- MoAs₂Se (space group #2): DFT-r2SCAN energy of formation -0.3 eV per atom
- Nb₂W₃Ir (space group #123): DFT-r2SCAN net moment 0.0 μB per atom